Calculated properties

V2AlN [R-3m]; PBEsol+DMFT; maximum long-time d-shell magnetic moment in the paramagnetic phase 0.376 μ_B; max. instantaneous d moment 1.852 μ_B
NiAs-type titanium monoselenide; PBEsol+DMFT; maximum long-time d-shell magnetic moment in the paramagnetic phase 0.254 μ_B; max. instantaneous d moment 1.667 μ_B
Cu2O3 [Cmmm], neutral Cu vacancy (site 1 of 3), 30-atom cell; PBEsol+DMFT; maximum long-time d-shell magnetic moment in the paramagnetic phase 0.174 μ_B; max. instantaneous d moment 0.974 μ_B
perovskite strontium ferrate(IV), Zr at the Sr position, 25% Zr substitution; PBEsol+DMFT; maximum long-time d-shell magnetic moment in the paramagnetic phase 4.204 μ_B; max. instantaneous d moment 4.302 μ_B
CdAg₄Ge₂S₇ [Cc], Pd at the Ag position (site 4 of 4), on 1 of 8 sublattice sites; PBEsol+DMFT; maximum long-time d-shell magnetic moment in the paramagnetic phase 0.544 μ_B; max. instantaneous d moment 0.840 μ_B
HfVAu4 [P4/mmm], (110) surface, 4.9 Å film; PBEsol+DMFT; maximum long-time d-shell magnetic moment in the paramagnetic phase 2.877 μ_B; max. instantaneous d moment 3.152 μ_B
MoW₂ZrN₂ (110) surface [P4mm], film 6.4 angstroms in thickness; PBEsol+DMFT; maximum long-time d-shell magnetic moment in the paramagnetic phase 0.185 μ_B; max. instantaneous d moment 1.809 μ_B; quasiparticle mass enhancement 1/Z 1.047
GaMn₄Hf [F-43m], neutral interstitial C, supercell of 24 atoms; PBEsol+DMFT; maximum long-time d-shell magnetic moment in the paramagnetic phase 1.345 μ_B; max. instantaneous d moment 2.395 μ_B
Pb2TiNbO6 [P4/mmm]; PBEsol+DMFT; maximum long-time d-shell magnetic moment in the paramagnetic phase 0.179 μ_B; max. instantaneous d moment 1.463 μ_B
GeCu₂O₄ [C2/c], B at the Ge position, on 1 of 4 sublattice sites; PBEsol+DMFT; maximum long-time d-shell magnetic moment in the paramagnetic phase 0.724 μ_B; max. instantaneous d moment 0.922 μ_B
CoLaSb₂ [P4/nmm]; PBEsol+DMFT; maximum long-time d-shell magnetic moment in the paramagnetic phase 0.704 μ_B; max. instantaneous d moment 1.516 μ_B; quasiparticle mass enhancement 1/Z 2.225
AlVF₅ (001) surface [Immm], film 11.3 angstroms in thickness; PBEsol+DMFT; maximum long-time d-shell magnetic moment in the paramagnetic phase 2.982 μ_B; max. instantaneous d moment 3.008 μ_B
Nb₄Ba₃O₁₂ [Im-3m]; PBEsol+DMFT; maximum long-time d-shell magnetic moment in the paramagnetic phase 0.125 μ_B; max. instantaneous d moment 1.420 μ_B
rock-salt CdS [Fm-3m], Cr substituting for Cd, 1 in 27; PBEsol+DMFT; maximum long-time d-shell magnetic moment in the paramagnetic phase 3.722 μ_B; max. instantaneous d moment 3.852 μ_B
Ga₅Ir₆Fe [C2/m], Pd at the Ir position (next to 1 Fe and 7 Ga), on 1 of 12 sublattice sites; PBEsol+DMFT; maximum long-time d-shell magnetic moment in the paramagnetic phase 2.804 μ_B; max. instantaneous d moment 2.959 μ_B
MgFeIr2 [Fm-3m], neutral Ir-on-Mg antisite, 32-atom cell; PBEsol+DMFT; maximum long-time d-shell magnetic moment in the paramagnetic phase 2.853 μ_B; max. instantaneous d moment 3.017 μ_B
LaCoN3 [C2/m], neutral N vacancy (site 1 of 3), 30-atom cell; PBEsol+DMFT; maximum long-time d-shell magnetic moment in the paramagnetic phase 0.844 μ_B; max. instantaneous d moment 1.583 μ_B
PdCsO₆I [P312], neutral vacancy on the O sublattice, supercell of 27 atoms; PBEsol+DMFT; maximum long-time d-shell magnetic moment in the paramagnetic phase 0.036 μ_B; max. instantaneous d moment 1.118 μ_B
CuSr₂P₂O₈ [C2/m], neutral vacancy on the O sublattice (site 1 of 3), supercell of 26 atoms; PBEsol+DMFT (remark: not the ground state); maximum long-time d-shell magnetic moment in the paramagnetic phase 0.871 μ_B; max. instantaneous d moment 0.947 μ_B
Nb₂CN (110) surface [Cmc2₁], film 4.1 angstroms in thickness; PBEsol+DMFT; maximum long-time d-shell magnetic moment in the paramagnetic phase 0.124 μ_B; max. instantaneous d moment 1.647 μ_B; quasiparticle mass enhancement 1/Z 1.105
InCu₂Mn [Fm-3m]; PBEsol+DMFT; maximum long-time d-shell magnetic moment in the paramagnetic phase 3.573 μ_B; max. instantaneous d moment 3.695 μ_B
Nb3Al2C [P4132], As substituting for Al, 1 in 8; PBEsol+DMFT; maximum long-time d-shell magnetic moment in the paramagnetic phase 0.100 μ_B; max. instantaneous d moment 1.701 μ_B
GaAlNiCoIr₂Hf₂ [I2₁2₁2₁]; PBEsol+DMFT; maximum long-time d-shell magnetic moment in the paramagnetic phase 0.745 μ_B; max. instantaneous d moment 1.550 μ_B; quasiparticle mass enhancement 1/Z 1.864
NiTiSb (110) surface [F-43m], film 6.2 angstroms in thickness; PBEsol+DMFT; maximum long-time d-shell magnetic moment in the paramagnetic phase 0.386 μ_B; max. instantaneous d moment 1.696 μ_B; quasiparticle mass enhancement 1/Z 1.385
W₆V₂CN₇ [P3m1], S at the N position (site 3 of 7), 14.3% S substitution; PBEsol+DMFT; maximum long-time d-shell magnetic moment in the paramagnetic phase 0.216 μ_B; max. instantaneous d moment 1.734 μ_B
V₂CaO₅ [Pmmn]; PBEsol+DMFT; maximum long-time d-shell magnetic moment in the paramagnetic phase 0.996 μ_B; max. instantaneous d moment 1.578 μ_B
Ni₂BaAs₂O₈ [R-3], P at the As position, on 1 of 8 sublattice sites; PBEsol+DMFT; maximum long-time d-shell magnetic moment in the paramagnetic phase 1.874 μ_B; max. instantaneous d moment 1.908 μ_B
FeAg2ZnO4 [P2/m]; PBEsol+DMFT; maximum long-time d-shell magnetic moment in the paramagnetic phase 3.931 μ_B; max. instantaneous d moment 4.043 μ_B
FeMnAs [F-43m], Mg at the Mn position, on 1 of 8 sublattice sites; PBEsol+DMFT; maximum long-time d-shell magnetic moment in the paramagnetic phase 3.176 μ_B; max. instantaneous d moment 3.444 μ_B
gallium(II) sulfide (GaS) [R-3m], vanadium at the S position, 25% V substitution; PBEsol+DMFT; maximum long-time d-shell magnetic moment in the paramagnetic phase 1.256 μ_B; max. instantaneous d moment 2.284 μ_B
TaTi₈ (110) surface [I4/mmm], film 6.1 angstroms in thickness; PBEsol+DMFT; maximum long-time d-shell magnetic moment in the paramagnetic phase 0.384 μ_B; max. instantaneous d moment 1.734 μ_B; quasiparticle mass enhancement 1/Z 1.307
Fe₂MnSi [Fm-3m]; PBEsol+DMFT; maximum long-time d-shell magnetic moment in the paramagnetic phase 2.666 μ_B; max. instantaneous d moment 3.011 μ_B